Simulation summary

* a free-standing (101) film of 6 cation layers cut from rutile (P42/mnm) TiO2, 2×1 cell, with 2 HF taken up on each face per 50 Å² cell: PBEsol on r2SCAN+rVV10 geometries (remark: not checked against measurements; these methods wrongly put other TiO2 phases below rutile) formation energy from bulk rutile (P42/mnm) and free HF molecules at 0 K -8.6 meV per cation